amorphous HfO2 with 6.7 OH nm⁻² after the reaction O-H* + MoO2Br2 → O-MoO2Br* + HBr, reaction MoO2Br* + H2 → MoHOBr(OH)*, surface cell area 1.19 nm², p = 10 Pa; transition-state theory on r2SCAN+rVV10 (remark: not checked against measurements; one patch of a glass that a learned potential made; the product can fall back, so it assumes a further step that takes 1 s; with estimated vibrations); lg(r_net / s⁻¹) per site, competing pathways excluded, T = 150 °C: -18.8; lg(r_net / s⁻¹) per site, competing pathways excluded, T = 250 °C: -17.5; lg(r_net / s⁻¹) per site, competing pathways excluded, T = 350 °C: -16.6; lg(r_net / s⁻¹) per site, competing pathways excluded, T = 450 °C: -16.0